Formula  Space group  Method  Remark  Rh$_3$P$_2$–Rh$_3$As$_2$ mixing energy (P$\bar{4}$m2 endmembers as reference) [meV per atom]
orthorhombic ordered Rh$_3$As$_{0.5}$P$_{1.5}$  Fmm2, orthorhombic  PET-MAD-S 1.6 (machine-learned potential)  doubtful: the cell and its end members may not have kept one structure  3.471